r2SCAN predicts that W on Cu's site in CuAl2 (I4/mcm) has a ΔV$_{rel}$, 192-site supercell of 11.0 Å³, a shortest defect–Cu distance of 2.48 Å and a Q$_{Bader}$(W), defect atom of -3.60 e.
LAK on r²SCAN geometries predicts that a Zn atom (bonded to 4 O; 2.14 Å from the defect) at an O vacancy (charge 0; the missing O was bonded to 2 In and 2 Zn; nearest metals In at 1.7 Å, Zn at 1.9 Å, In at 2.1 Å, Zn at 2.1 Å and Ga at 3.4 Å) in underdense amorphous InGaZnO$_{4}$ of density 5.24 g/cm³ (remark: such values missed their lab check; a learned potential made the glass) has a ⁶⁷Zn quadrupole coupling C_Q (eQV_zz/h) of 35.0 MHz.
transition-state theory with Eckart tunneling on CCSD(T)//ωB97X-D3(BJ) gives the homogeneous gas reaction in which CrO$_{2}$Cl$_{2}$ and AlH$_{3}$ swap ligands to yield CrH(O)$_{2}$Cl and AlH$_{2}$Cl (remark: not checked against measurements; overstated, as the saddle lies below the reactants; the pair may be trapped as a complex; its basis overbinds saddles with such heavy atoms, so the barrier is probably too low) a log10 of the high-pressure-limit rate constant (cm³ molecule⁻¹ s⁻¹) at 100 °C of -11.4, a log10 of the high-pressure-limit rate constant (cm³ molecule⁻¹ s⁻¹) at 200 °C of -11.7, a log10 of the high-pressure-limit rate constant (cm³ molecule⁻¹ s⁻¹) at 300 °C of -11.9 and a log10 of the high-pressure-limit rate constant (cm³ molecule⁻¹ s⁻¹) at 400 °C of -12.0.
PBEsol on r²SCAN geometries predicts that vacancy-assisted W migration in Ti$_{2}$AlN (P6$_{3}$/mmc, No. 194) (substituting for Al, as a complex with a vacant Al site) (remark: not checked against measurements) has an E$_{b}$(solute–vacancy), with E$_{b}$ > 0 for attraction of 0.01 eV.
G0W0 from r²SCAN + r²SCAN relaxation energies predicts that Pt replacing Ti in rutile titania (remark: spin-orbit coupling matters here, and is left out; less sure for a partly filled d or f shell; a charge may not be stable; the host's gap is unsure; not converged with the cell's size; not checked against measurements) has a trap level E$_{t}$ − E$_{v}$ (+1/0) of 0.37 eV and an acceptor ionization energy (0/-1) of 2.74 eV.
r²SCAN+rVV10 gives one Zr atom on free-standing graphene with a single C vacancy whose 3 rim atoms are replaced by N (at the transition state for passing through) (remark: the spin state depends on the k-mesh) a Hirshfeld spin moment of Zr of 0.70 μB and a total magnetic moment of 0.99 μB.
HSE06 (relaxed in HSE06) gives hydrogen interstitial defect in amorphous In-Ga-Zn oxide of metal composition In:Ga:Zn = 2:2:1 (remark: a learned potential made the glass; not checked against measurements; in r2SCAN it would probably ionise first at some sites) a standard deviation over sites of the lowest single-hop migration barrier for H moving between metal atoms, charge state -1 of 0.29 eV.
r²SCAN+rVV10 gives a freestanding (001)-oriented monoclinic ZrO$_{2}$ (P21/c) thin film with a thickness of 6 cation layers (under +3% biaxial strain, clean surfaces) (remark: the same calculation in HSE06 missed its lab check; the k-mesh can miss a band edge) a bulk-referenced ionization potential (average of the two surfaces) of 7.39 eV.
r2SCAN predicts that hydrogen interstitial near the interface between monoclinic HfO$_{2}$(001) and amorphous SiO$_{2}$ (0.6 Å into the monoclinic HfO2 from interface 2, bonded to 1 O at charge +2, bonded to 1 Hf + 1 Si at charge -1) (remark: one site in one model; one charge is only metastable; its depth differs with its charge; the same calculation in HSE06 missed its lab check) has a trap energy above the monoclinic HfO$_{2}$ valence band, +2/+1 transition of -0.99 eV.
r²SCAN+rVV10 predicts that a gain peak (mostly the symmetric C-H stretch of CH3 bonded to Si) in the infrared difference spectrum (after less before, reacting groups only, field normal to the surface, 20 cm-1 line width) of the step Ge-H* + SiMe3(NMe2) → Ge-SiMe3* + HNMe2 on Ge(100)-(2×1):H with one H bonded to each Ge of every dimer (1.3 nm² supercell) (remark: not checked against measurements; this method's intensities are noisy on Si and Ge, and weak ones by twofold or more; the product may have lower forms) has a height-matched single-line IR intensity gained per simulation cell of 5.2 km/mol.
RPBE gives the (21$\bar{3}$3) twin boundary of WC (WC structure) (remark: not checked against measurements) a separation energy of 3.96 J/m².
DD-r²SCAN predicts that Ta replacing Hf in m-hafnia (ground-state configuration in each charge state) (remark: the supercell may bias an open shell's anisotropy; not checked against measurements) has a slope of the defect formation energy versus biaxial strain in the (001) plane (tensile positive) for charge state 0 of 47 meV/% and a ∂E$_{form}$/∂ε for [100] uniaxial loading with free lateral relaxation, tensile strain positive, charge 0 of 6 meV/%.
transition-state theory on HSE06-D3(BJ)//r²SCAN+rVV10 predicts that the reaction N-H* + butanal → N-(butanal·H)* on β-Si3N4(0001) with 6.0 OH and 6.0 NH per nm² (1.50 nm² cell, gas at 10 Pa) (remark: r2SCAN+rVV10 missed its lab check on sticking probabilities; a lower path may exist; the product can fall back, so it assumes a further step that takes 1 s; the slab has a lower form; with estimated vibrations) has a log10 of the net turnover frequency in s⁻¹ at 150 °C, neglecting competing reactions of -25.3, a log10 of the net turnover frequency in s⁻¹ at 250 °C, neglecting competing reactions of -23.3, a log10 of the net turnover frequency in s⁻¹ at 350 °C, neglecting competing reactions of -21.9 and a log10 of the net turnover frequency in s⁻¹ at 450 °C, neglecting competing reactions of -20.8.
optB88-vdW//rev-vdW-DF2 predicts that CH$_{3}$C(CH$_{2}$)OH(a) → CH$_{3}$C(CH)OH(a) + H(a) on the Si-terminated (111) face of CoSi$_{2}$ (remark: not checked against measurements) has a reaction energy at infinite separation of the adsorbed species of -0.16 eV.
HSE06 predicts that C replacing O in alpha-aluminum oxide (R$\bar{3}$c, No. 167) (charge +3, spin 1/2, about C1 symmetry, nucleus: O with 4 Al at 1.84 to 1.97 Å, 2.61 Å from the atom with the most spin) has a site-projected net spin of p character (PAW sphere) of 0.023 electrons.
LAK on r²SCAN geometries predicts that a Zn atom (neighbours O at 1.87, 1.93 and 1.96 Å; nearest metal Zn at 2.85 Å; 2.19 Å from the defect) at an O vacancy (charge +1; the missing O was bonded to 1 In, 1 Ga and 2 Zn; nearest metals Ga at 1.9 Å, Zn at 2.2 Å, Zn at 2.2 Å, In at 2.9 Å and Ga at 3.2 Å) in amorphous In-Ga-Zn oxide (In:Ga:Zn = 4:2:3) (remark: not checked against measurements; a learned potential made the glass; the isotropic part lacks core polarization; this form is never the stable one in HSE06) has a ⁶⁷Zn Fermi contact coupling constant of 7.0 MHz, a ⁶⁷Zn hyperfine coupling A$_{xx}$ (smallest-magnitude principal value) of 0.3 MHz, a principal ⁶⁷Zn hyperfine coupling constant of intermediate magnitude of 4.3 MHz and a ⁶⁷Zn hyperfine principal value (largest in magnitude) of 16.4 MHz.